{"formula": "a-InGaZnO4 (cooling rate 270 K/ps)", "case": "Zn atom (bonded to 5 O; 2.54 Å from the defect) at an O vacancy holding two H (charge +2; as one H on metal and a hydroxyl; the missing O was bonded to 2 Ga and 1 Zn; nearest metals Ga at 1.8 Å, Zn at 1.9 Å, Ga at 2.4 Å, In at 2.8 Å and Zn at 3.6 Å)", "xc": "r²SCAN", "remark": "not checked against measurements; a learned potential made the glass; includes a lasting rearrangement of the glass; without the cell's charged background, about 0.2 eV higher per unit of positive charge; with the core hole its sign may differ", "ΔE_B(Zn 1s, initial state) with respect to the pristine-film Zn average [eV]": -0.12, "initial-state Zn 1s core-level shift (CLS) from the same atom's binding energy in the pristine structure [eV]": -0.08}